Calculated properties

Task: estimate the HSE result for mercury at the copper position (Hg_Cu) in CuHf2Bi3 (space group No. 115) (sublattice concentration 1/4).
Answer: density of states within about 0.4 eV of the Fermi energy 0.429 states/eV per atom

Q: What does PET-OMat-S (machine-learned potential) give for Mg6Sn5Bi (space group Immm)?
A: The incompressibility is 44 GPa.

Q: What does MACE-MPA-0 (machine-learned potential) give for MoPt3 (space group Pmmm)?
A: The average volume per atom is 15.4 Å3/atom.

Task: estimate the HSEsol result for MgScNi (001) (space group No. 63) (5.7 Å thick film) (remark: doubtful: it includes the strain energy of another functional's geometry).
Answer: specific surface energy 1.39 J/m²

Task: estimate the HSE result for a neutral C vacancy (5-fold site) in Hf6C5 (space group R-3m) (33-atom cell).
Answer: density of states within about 0.4 eV of the Fermi energy 0.273 states/eV per atom

Task: estimate the r²SCAN result for TaNb5Ru6 (001) (space group No. 71) (12.6 Å thick film).
Answer: WF 4.47 eV

Q: What does rev-vdW-DF2 give for TiSn3S8 (space group No. 10) (remark: doubtful: the gap is so narrow that the bands may be crossed or inverted)?
A: The calculated Eg is 0.07 eV.

Q: What does r²SCAN give for Ni8Cu (110) (space group No. 139) (5.2 Å thick film)?
A: The specific surface energy is 2.57 J/m².

Task: estimate the HSE result for ordered Cs0.5Rb0.5Ag3S2 (space group No. 12).
Answer: G_Hill 5.10 GPa, polycrystalline Young's modulus (Hill) 13.02 GPa, ν_VRH 0.277, polycrystalline longitudinal sound velocity 1.980 km/s, polycrystalline shear wave velocity 1.101 km/s and θD from elastic constants 114.2 K

Task: estimate the GGA-PBEsol result for Y3PS2 (space group No. 12).
Answer: ΔHf -2.04 eV atom⁻¹

Task: estimate the HSE result for germanium at the antimony position (Ge_Sb) (site 2 of 3) in ordered Ga0.75Al0.25As0.25Sb0.75 (space group No. 1) (sublattice concentration 1/12).
Answer: calculated widest band gap in the vicinity of the Fermi level 0.450 eV and calculated HOMO-LUMO energy gap ΔEHL 0.000 eV

Q: What does r2SCAN+rVV10 give for Fe3Co5 (space group R-3m)?
A: The density of states within about 0.4 eV of the Fermi energy is 0.664 states/eV per atom, the spin polarization around the Fermi energy is -59.35 % and the largest local magnetic moment (spin contribution) is 3.048 μ_B.

Q: What does PBEsol+DMFT give for MgNbCo2 (110) (space group No. 225) (6.3 Å thick film)?
A: The largest long-lived d-shell local moment in the paramagnetic state is 0.341 μ_B, the maximum equal-time d-shell moment is 1.806 μ_B and the quasiparticle mass enhancement 1/Z is 1.454.

Q: What does optB88-vdW give for Nb3Pd2 (space group No. 139)?
A: The density of states within about 0.2 eV of the Fermi energy is 0.784 states/eV per atom.

Q: What does rVV10 give for antimony at the tantalum position (Sb_Ta) (site 2 of 2) in ordered TaW0.5Mo0.5Se4 (space group No. 156) (sublattice concentration 1/6)?
A: The lattice parameter along the a axis is 3.464 Å, the c is 26.12 Å, the average bond length at the dopant site (6 nearest neighbors) is 2.825 Å and the change in average atomic volume is 2.104 %.

Q: What does DFT-LDA give for Ba3As2S8 (space group No. 164)?
A: The median photon energy hν for optical transitions is 5.564 eV.